[r²SCAN on HSE06 geometries] MgO (space group Fm-3m), Mg-site Hg (HgMg), charge +1, spin 1/2, about D4h symmetry, nucleus: Mg with 6 O at 2.05 to 2.10 Å, 4.26 Å from the atom with the most spin, mean of 4 alike: magnesium-25 quadrupole coupling constant eQV_zz/h = 0.67 MHz, Voronoi atomic spin population ρ = 0.007 electrons